## VNb4N6 (No. 182)
DFT (r2SCAN) results
formation energy from the elements: -1.26 eV atom⁻¹

## MnTaSi2 (No. 4)
DFT (r2SCAN) results
formation energy from the elements: -0.28 eV atom⁻¹

## CoTa2S6 (Pm)
r²SCAN+rVV10 results
formation energy from the elements: -0.97 eV atom⁻¹

## ZnPdMn (No. 123)
DFT (r2SCAN) results
formation energy from the elements: -0.38 eV atom⁻¹

## Zr5Se8 (No. 8)
r²SCAN+rVV10 results
formation energy from the elements: -1.51 eV atom⁻¹

## InV3 (No. 223)
DFT (r2SCAN) results
formation energy from the elements: 0.01 eV atom⁻¹

## FeSi2P3 (No. 44)
DFT (PBEsol) results
formation energy from the elements: -0.16 eV atom⁻¹

## Zn5Au3La (No. 129)
DFT (r2SCAN) results
formation energy from the elements: -0.40 eV atom⁻¹

## Mn4HgTe4 (No. 139)
r²SCAN+rVV10 results
formation energy from the elements: -0.48 eV atom⁻¹

## FeCs3I3Br2F (No. 7)
hybrid DFT (HSE06) results
formation energy from the elements: -1.57 eV atom⁻¹

## BiB2Se6 (No. 13)
r²SCAN+rVV10 results
formation energy from the elements: -0.20 eV atom⁻¹

## SiTeO5 (No. 70)
r²SCAN+rVV10 results
formation energy from the elements: -1.78 eV atom⁻¹

## chalcopyrite silver gallium sulfide
r²SCANh results
formation energy from the elements: -0.67 eV atom⁻¹
observed: formation enthalpy -302.8 kJ/mol, or -0.7846 eV/atom (298 K, EMF)

## Fe4Lu2GeSiC2 (No. 8)
DFT (r2SCAN) results
formation energy from the elements: -0.06 eV atom⁻¹

## tin carbide (No. 11)
r²SCAN+rVV10 results
formation energy from the elements: 0.06 eV atom⁻¹

## Rh3Fe2Nb (No. 123)
DFT (r2SCAN) results
formation energy from the elements: -0.32 eV atom⁻¹

## RbBaHgSb (F-43m)
DFT (r2SCAN) results
formation energy from the elements: -0.78 eV atom⁻¹

## InScSe3 (No. 186)
r²SCAN+rVV10 results
formation energy from the elements: -1.30 eV atom⁻¹

## PtAu2CrO6 (Pc)
r²SCAN+U results
formation energy from the elements: -0.90 eV atom⁻¹

## Be2Cu4PdCo3 (No. 123)
DFT (r2SCAN) results
formation energy from the elements: -0.04 eV atom⁻¹

## Ni2HgMgO4 (No. 164)
r²SCAN+U results
formation energy from the elements: -1.48 eV atom⁻¹

## Al2NbTi2 (No. 71)
DFT (r2SCAN) results
formation energy from the elements: -0.34 eV atom⁻¹

## molybdenum disulfide (No. 190)
r²SCAN+D4 results
formation energy from the elements: -0.99 eV atom⁻¹
observed: MoS2 (molybdenite, P63/mmc): formation enthalpy -271.8 kJ/mol (298.15 K)

## TiGaO3 (No. 63)
r²SCAN+U results
formation energy from the elements: -2.64 eV atom⁻¹